DFT results

DFT (LDA) gives MoBeB [P6<sub>3</sub>/mmc] a density of 7.15 g/cm³, an energy above competing phases of -26 meV/atom and a states at Fermi level of 0.29 per eV per atom.

r2SCANh gives Cs<sub>8</sub>PtSn<sub>7</sub>I<sub>8</sub>O<sub>48</sub> [P312] a density of 4.91 g/cm³.

DFT-r2SCAN predicts that LiNb<sub>8</sub>O<sub>11</sub> [P-3m1] has a density of 6.06 g/cm³, an energy above competing phases of 309 meV/atom, a cohesive energy of 6.39 eV/atom and a states at Fermi level of 0.34 per eV per atom.

DFT-r2SCAN predicts that LiSr<sub>2</sub>Zn<sub>2</sub>GaN<sub>4</sub> [C2/m] has a density of 5.54 g/cm³, an energy above competing phases of 45 meV/atom and a cohesive energy of 3.57 eV/atom.

DFT-r2SCAN gives Mg2SiO4 [Fd-3m] a density of 3.57 g/cm³, an energy above competing phases of 55 meV/atom and a cohesive energy of 5.80 eV/atom. Experimentally, it has a density of 3.559 g/cm³ (γ, ringwoodite, spinel, 298 K).

DFT-r2SCAN gives Sc<sub>2</sub>Zr<sub>10</sub>Ga<sub>4</sub>C<sub>7</sub>I [R-3m] a density of 6.20 g/cm³, an energy above competing phases of 62 meV/atom, a cohesive energy of 6.32 eV/atom and a states at Fermi level of 0.28 per eV per atom.

DFT-r2SCAN predicts that La<sub>2</sub>CuGa<sub>3</sub> [P-6m2] has a density of 6.55 g/cm³, an energy above competing phases of 27 meV/atom, a cohesive energy of 4.02 eV/atom and a states at Fermi level of 0.74 per eV per atom.

DFT-r2SCAN predicts that ThW<sub>2</sub> [Fd-3m] has a density of 15.84 g/cm³, an energy above competing phases of 235 meV/atom, a cohesive energy of 7.06 eV/atom and a states at Fermi level of 0.75 per eV per atom.

r2SCAN+rVV10 gives Bi<sub>10</sub>Se<sub>3</sub> [R-3m] a density of 9.05 g/cm³, an energy above competing phases of 8 meV/atom, a cohesive energy of 2.74 eV/atom and a states at Fermi level of 0.07 per eV per atom.

DFT-r2SCAN predicts that Hf4C3Bi2 [R-3m] has a density of 11.75 g/cm³, an energy above competing phases of -24 meV/atom, a cohesive energy of 6.72 eV/atom and a states at Fermi level of 0.18 per eV per atom.

DFT-r2SCAN gives Mg<sub>7</sub>MnScGa<sub>8</sub>Al<sub>7</sub>O<sub>32</sub> [P1] a density of 4.59 g/cm³ and an energy above competing phases of 20 meV/atom.

r2SCAN+U predicts that Mg<sub>2</sub>VF<sub>6</sub> [P4<sub>2</sub>/mnm] has a density of 3.46 g/cm³ and an energy above competing phases of 4 meV/atom.